{"formula": "a-Ta0.63Hf0.24Si0.13O2.31", "xc": "r²SCAN+rVV10", "remark": "a learned potential made the glass", "mass density [g/cm3]": 7.116, "elastic modulus [GPa]": 85.9, "⟨CN_cation⟩": 5.47, "mean bond distance [Å]": 1.956, "formation energy E_f [eV/atom]": -3.15}
{"formula": "amorphous silicon aluminum oxynitride (Al/(Si+Al) = 0.4, N/(N+O) = 0.26)", "xc": "a learned potential", "mass density [g/cm3]": 2.688, "atomic number density ρ0 [atoms/nm³]": 80.25, "⟨CN_cation⟩": 4.101}
{"formula": "a-Ta0.56Sc0.44O2.06", "xc": "r²SCAN+rVV10", "remark": "a learned potential made the glass", "mass density [g/cm3]": 6.563, "elastic modulus [GPa]": 116, "⟨CN_cation⟩": 5.93, "mean bond distance [Å]": 2.040, "formation energy E_f [eV/atom]": -3.33}
{"formula": "amorphous Fe71P18Mo6B5", "xc": "DFT (r2SCAN)", "remark": "a learned potential made the glass", "mass density [g/cm3]": 7.277, "average coordination number": 12.1, "mean bond distance [Å]": 2.551, "formation energy E_f [eV/atom]": -0.0838}
{"formula": "amorphous Hf34Al33Zr33 oxide", "xc": "r²SCAN+rVV10", "remark": "a learned potential made the glass", "mass density [g/cm3]": 6.356, "elastic modulus [GPa]": 154, "⟨CN_cation⟩": 5.89, "mean bond distance [Å]": 2.038, "formation energy E_f [eV/atom]": -3.54}
{"formula": "a-La0.58Hf0.29Y0.13O1.64", "xc": "r²SCAN+rVV10", "remark": "a learned potential made the glass", "mass density [g/cm3]": 6.955, "elastic modulus [GPa]": 97.4, "⟨CN_cation⟩": 6.47, "mean bond distance [Å]": 2.352, "formation energy E_f [eV/atom]": -3.75}
{"formula": "a-As0.32Te0.258Se0.422", "xc": "a learned potential", "mass density [g/cm3]": 4.712, "atomic number density ρ0 [atoms/nm³]": 31.44, "average coordination number": 2.356}
{"formula": "a-Hf0.61La0.39O1.8", "xc": "r²SCAN+rVV10", "remark": "a learned potential made the glass", "mass density [g/cm3]": 8.050, "elastic modulus [GPa]": 108, "⟨CN_cation⟩": 6.48, "mean bond distance [Å]": 2.264, "formation energy E_f [eV/atom]": -3.75}
{"formula": "a-Hf0.64La0.18Ba0.11Al0.07O1.77", "xc": "r²SCAN+rVV10", "remark": "a learned potential made the glass", "mass density [g/cm3]": 7.770, "elastic modulus [GPa]": 107, "⟨CN_cation⟩": 6.34, "mean bond distance [Å]": 2.260, "formation energy E_f [eV/atom]": -3.68}
{"formula": "a-Zn0.46In0.26Si0.15Ga0.13O1.34", "xc": "r²SCAN+rVV10", "remark": "a learned potential made the glass", "mass density [g/cm3]": 5.419, "elastic modulus [GPa]": 95.4, "⟨CN_cation⟩": 4.60, "mean bond distance [Å]": 1.982, "formation energy E_f [eV/atom]": -1.96}
{"formula": "a-Si0.29As0.2Se0.51", "xc": "r²SCAN+rVV10", "remark": "a learned potential made the glass", "mass density [g/cm3]": 3.611, "elastic modulus [GPa]": 18.1, "average coordination number": 2.79, "mean bond distance [Å]": 2.343, "formation energy E_f [eV/atom]": -0.255}
{"formula": "a-Zn0.71Zr0.29O1.29", "xc": "r²SCAN+rVV10", "remark": "a learned potential made the glass", "mass density [g/cm3]": 5.550, "elastic modulus [GPa]": 110, "⟨CN_cation⟩": 4.83, "mean bond distance [Å]": 2.040, "formation energy E_f [eV/atom]": -2.33}